Computed values

Sc2AlCrO6 (R3)
functional: r2SCAN+U
magnetic moment: 0.00 μB/atom

BAs (P63mc)
functional: r2SCAN
density: 5.21 g/cm³
energy above competing phases: 22 meV/atom
cohesive energy: 4.63 eV/atom
experiment: BAs (zincblende, F-43m): density 5.22 g/cm³ (300 K)

LiHg (Fd-3m)
functional: r2SCAN
magnetic moment: 0.00 μB/atom

WRe2B6 (Cmcm)
functional: r2SCAN
cohesive energy: 7.10 eV/atom
states at Fermi level: 0.28 per eV per atom

CaBr2 (C2/c)
functional: r2SCAN
electronic permittivity: 2.81
lowest optical vibration at Γ: 29 cm⁻¹
highest vibration at Γ, with the longitudinal shift: 250 cm⁻¹

LaCuMgSeS2 (Cmcm)
functional: HSE06
calculated band gap: 1.92 eV

K2Li2PbO4 (C2/m)
functional: r2SCAN
magnetic moment: 0.00 μB/atom

Ni6As (P63/m)
functional: PBE
density: 9.01 g/cm³
energy above competing phases: 50 meV/atom
cohesive energy: 4.57 eV/atom
states at Fermi level: 1.54 per eV per atom

Y2PdSi3 (11-21) (P6/mmm)
functional: r2SCAN
surface energy: 1.42 J/m2

RbK2AlO3 (C2/m)
functional: r2SCAN
density: 3.16 g/cm³
energy above competing phases: 14 meV/atom
cohesive energy: 4.22 eV/atom

LuNi4SnB (F-43m)
functional: r2SCAN
formation energy: 0.01 eV/atom

Co2IrPd2 (P-6m2)
functional: r2SCAN
density: 12.90 g/cm³
energy above competing phases: 43 meV/atom
cohesive energy: 4.93 eV/atom
states at Fermi level: 0.90 per eV per atom

YCr2Si2 (I4/mmm)
functional: r2SCAN
density: 4.88 g/cm³
energy above competing phases: -98 meV/atom
cohesive energy: 4.65 eV/atom
states at Fermi level: 0.43 per eV per atom

CaCdMn2O6 (Pmn21)
functional: r2SCAN
magnetic moment: 0.00 μB/atom

KB2F7 (Pca21)
functional: an optimally tuned hybrid
calculated band gap: 15.06 eV

LaYFe4 (F-43m)
functional: r2SCAN
magnetic moment: 1.34 μB/atom